Computed values

crystal; symmetry; system; theory; remark; result
Au2 In1; I4/mcm; -; HSE06 hybrid DFT; doubtful: it includes the strain energy of another functional's geometry; E_form -0.14 eV/atom
Hg1 S4 Zn3; P-43m; Ag substitutional on Hg, 1 out of 4; GGA-PBEsol; -; "calculated maximum bandgap in the neighbourhood of the Fermi energy 1.258 eV; calculated gap between the highest occupied and lowest unoccupied levels 0.000 eV"
In1 La1 Ni2; P63/mmc; -; HSE06 hybrid DFT; -; near-Fermi-level density of states (DOS, window half-width ≈ 0.2 eV) 0.523 states/eV per atom
MoCo5; P-62m; (10-10) surface, 11.3 Å film; GGA-PBEsol; -; "near-Fermi-level density of states (DOS, window half-width ≈ 0.2 eV) 1.308 states/eV per atom; spin polarisation of the electronic states near the Fermi level -34.40 %; largest local magnetic moment (spin contribution) 1.508 μB"